DFT results

| Formula | Symmetry | System | Functional | Remark | Result |
|---|---|---|---|---|---|
| SrMgAl | Imma | - | phonons alone in r2SCAN, at 300 K | - | mean free path of electrons at 300 K in r2SCAN, with any correction for spin-orbit coupling 6.5 nm; phonon-limited resistivity at 300 K 23.96 μΩ cm |
| HfZr2Ir3 intermetallic | Cmcm, No. 63 | - | Meep, on r2SCAN | - | wire-grid extinction ratio at 365 nm 34.4 dB; wire-grid transmittance at 365 nm 64 % |
| CdZnSi2As4 | I-4, No. 82 | - | r2SCAN+rVV10 | - | density 4.93 g/cm³; energy above competing phases 11 meV/atom; cohesive energy 3.33 eV/atom |
| Sr3Ag2 | R-3 | - | r2SCAN+rVV10 | - | bulk modulus 24 GPa |
| La3Ti4O12 (lanthanum titanium oxide) | Amm2, No. 38 | - | G₀W₀@r2SCAN | - | narrowing of the bands at the Fermi level by G0W0 from r2SCAN -1 %; occupied bandwidth by G0W0 from r2SCAN 0.29 eV; quasiparticle weight Z at the Fermi level by G0W0 from r2SCAN 0.532 |
| Sc2BiO (scandium bismuth oxide) | P4/nmm, No. 129 | - | r2SCAN, with independent particles | - | film's extinction coefficient k at 193 nm 1.91; film's refractive index n at 193 nm 1.29 |
| CaCu3Ga2 intermetallic | P6/mmm, No. 191 | - | DFT (r2SCAN) | - | width of the hyperbolic range of photon energy 0.00 eV; chroma C* 2; lightness L* 79.5; redness a* 2; yellowness b* 0.0; least plasma energy over polarisations 5.03 eV |
| ScAsO3 | Pnma, No. 62 | - | G0W0 with the Bethe-Salpeter equation (from r2SCAN) | - | energy of the lowest direct exciton by G0W0 and the Bethe-Salpeter equation 4.14 eV; calculated binding energy of the exciton that the optical gap counts 0.48 eV |
| BaLaBi intermetallic | I4/mmm, No. 139 | - | DFT (PBEsol) | - | calculated band gap 0.0 eV |
| thortveitite-type Cd2V2O7 | - | - | hybrid DFT (HSE06) | - | calculated band gap 4.0 eV |
| La2Ag5Al5 | Pmmm | - | DFT (r2SCAN) | - | shear modulus 51 GPa; Young's modulus 130 GPa |
| BaCaPb intermetallic | Pnma, No. 62 | - | r2SCAN+rVV10 with the gap of HSE06, with independent particles | - | film's extinction coefficient k at 248 nm 1.81; film's refractive index n at 248 nm 1.18 |
| CaMgGeO4 | Pnma, No. 62 | - | phonons at Γ and the response to a field (r2SCAN+rVV10) | - | static permittivity, as AMSET was given it 7.3; polar phonon's effective energy 68 meV |
| LiMnFeO4 (lithium manganese iron oxide) | Imma, No. 74 | - | DFT (r2SCAN) | - | largest atomic moment 3.89 μB; magnetisation 0.33 T; lead of parallel spins over the best other order -56 meV per magnetic atom |
| MoNi8 intermetallic | I4/mmm, No. 139 | - | r2SCAN+rVV10 | - | density 9.64 g/cm³; energy above competing phases 28 meV/atom; cohesive energy 5.03 eV/atom; states at Fermi level 1.05 per eV per atom |
| MoAl3 | Immm | - | DFT (r2SCAN) | - | formation energy -0.3 eV per atom |
| LaTi4S8 (lanthanum titanium sulfide) | R-3m, No. 166 | - | a learned potential, Reuss's bound at 300 K, on a structure that the potential relaxed and DFT didn't | - | Reuss bulk modulus at 300 K by a learned potential 58.7 GPa |
| CaPd5 intermetallic | P6/mmm, No. 191 | - | r2SCAN with the coupling to phonons | - | Sommerfeld coefficient γ in r2SCAN, with any correction for spin-orbit coupling 17.67 mJ/(mol K²) |
| Bi2GeO5 | Cmc2_1, No. 36 | - | ensemble Monte Carlo (on r2SCAN's valleys corrected by HSE06) | - | fall of the electrons' velocity between the field of its maximum and twice that field at 600 K 21 %; maximum drift velocity of electrons at 600 K 0.839 10⁷ cm/s; field at which electrons reach 90% of their maximum velocity at 600 K 900 kV/cm; electron mobility along the field by Monte Carlo at 600 K 10 cm²/(V s); field at the electrons' peak velocity at 600 K 1300 kV/cm; mean energy of electrons at 100 kV/cm and 600 K 0.080 eV |
| n = 2 Ruddlesden–Popper Sr3Ti2O7 | - | - | Boltzmann equation in the hybrid HSE06 | - | share of the lattice thermal conductivity that is tunnelling between modes at 300 K by the Boltzmann equation in HSE06 18.84 %; ratio of the best direction's lattice thermal conductivity to the worst's at 300 K by the Boltzmann equation in HSE06 2.04; lattice thermal conductivity in HSE06 at 300 K in the worst direction 2.62 W/(m K); mean width of the phonons, as a share of their frequency, at 300 K by the Boltzmann equation in HSE06 4.51 %; mean lattice thermal conductivity at 300 K by the Boltzmann equation in HSE06 4.43 W/(m K) |
| K2ZrSe3 | Cmc21 | - | AMSET without the carriers' screening of phonons (r2SCAN's bands fitted to HSE06's, with spin-orbit coupling) | - | mobility of electrons at 600 K by AMSET 2 cm²/(V s); peak power factor with electrons at 600 K by AMSET 3.3 μW/(cm K²); Seebeck coefficient with 10¹⁹ electrons per cm³ at 600 K by AMSET -457 μV/K; peak figure of merit with electrons at 600 K for an assumed lattice 0.18; mobility of electrons at 600 K by AMSET along the second-best axis 1 cm²/(V s); rate at which polar phonons scatter electrons in the pure crystal at 600 K 712.1 per ps |
| LiBa2AlGe2 (lithium barium aluminum germanide) | Ibam, No. 72 | temperature: 300, mass of: Ge, mass: 28.1 | Boltzmann equation in r2SCAN+rVV10, with Ge's mass set to 28.1 | without scattering by electrons; metallic, and in good metals electrons carry most of the heat; the lattice part leaves out scattering by electrons, so may be too high | lattice thermal conductivity along b at 300 K by the Boltzmann equation in r2SCAN, with one element's mass changed 2.36 W/(m K); lattice thermal conductivity along c at 300 K by the Boltzmann equation in r2SCAN, with one element's mass changed 4.39 W/(m K) |
| CaNi4Sb2 (calcium nickel antimonide) | I4/mcm, No. 140 | - | DFT (r2SCAN) | - | volume 16 Å³ per atom |
| Na2Bi4O7 (sodium bismuth oxide) | C2/c, No. 15 | - | DFT (r2SCAN) | - | shear modulus 12 GPa; Young's modulus 28 GPa |
| CuZn2AlS4 (copper zinc aluminum sulfide) | I-4, No. 82 | - | r2SCAN+rVV10 | - | shear modulus 36 GPa; Young's modulus 96 GPa |
| AgZnInSe3 | Cm | - | r2SCAN+rVV10 | - | density 5.63 g/cm³; energy above competing phases 18 meV/atom; cohesive energy 3.18 eV/atom |
| C-type FeP3O9 | - | - | r2SCAN+U | - | largest atomic moment 4.11 μB; magnetisation 0.00 T; lead of parallel spins over the best other order -4 meV per magnetic atom |
| Hg2NiTeO6 | R-3 | - | r2SCAN+U | - | density 9.54 g/cm³ |
| CeZr2GeO8 | I-42m, No. 121 | - | hybrid DFT (HSE06) | - | calculated least direct gap 3.57 eV; calculated band gap with spin-orbit coupling 3.40 eV |
| wolframite-type GaTaO4 | P2/c | - | Boltzmann equation in r2SCAN | - | share of the lattice thermal conductivity that is tunnelling between modes at 300 K by the Boltzmann equation in r2SCAN 4.84 %; ratio of the best direction's lattice thermal conductivity to the worst's at 300 K by the Boltzmann equation in r2SCAN 1.72; lattice thermal conductivity in its worst direction at 300 K by the Boltzmann equation in r2SCAN 6.74 W/(m K); mean width of the phonons, as a share of their frequency, in r2SCAN at 300 K 1.9 %; mean lattice thermal conductivity in r2SCAN at 300 K 9.45 W/(m K) |
| Cu2WSe4 | I-42m | (001) surface | r2SCAN+rVV10 | - | surface energy 0.2 J/m² |
| Sr10MnRu4O20 (strontium manganese ruthenium oxide) | I4/m, No. 87 | (001) surface | DFT (r2SCAN) | - | surface energy 0.8 J/m² |